rev-vdW-DF2 predicts that subsurface interstitial F under the Al/Ru-terminated RuAl(110) surface (the most weakly bound atom of an adsorbed layer of 10.5 F atoms/nm² (8 per cell), with the others left on the surface, most stable site 2.15 to 4.3 Å deep) (remark: metastable, as a structure with a displaced host atom lies over 1 eV lower) has a maximum host-atom displacement induced by all F atoms in the cell of 0.87 angstrom and an energy needed to deform the host lattice to accommodate all F atoms in the cell of 3.18 eV.
rev-vdW-DF2 gives the O adsorbate on a stepped Ru(10-15) slab (the most weakly bound atom of an adsorbed layer of 4.9 O atoms/nm² (5 per cell), with the others left on the surface, most stable site) a maximum host-atom displacement induced by all O atoms in the cell of 0.14 angstrom and an energy needed to deform the host lattice to accommodate all O atoms in the cell of 0.68 eV.
rev-vdW-DF2 predicts that the transition state for diffusion of P into the stepped Rh(211) surface (1.4 P atoms/nm², between its most stable site on the surface and that 2.15 to 4.3 Å deep) has a largest atomic displacement in the host lattice of 0.86 angstrom and a host deformation energy of 3.18 eV.